Calculated properties

## reaction TiBr* → Ti* + Br* on Si/Ti-terminated C54-TiSi2(131) (axes a < b < c)
rev-vdW-DF2 results
Ti-Br distance in the transition state (breaking bond): 3.44 Å
magnitude of the transition state's imaginary frequency (rigid slab): 37 cm-1
net Bader charge on the adsorbate in the transition state: 0.34 e
zero-point correction to the forward barrier: -0.01 eV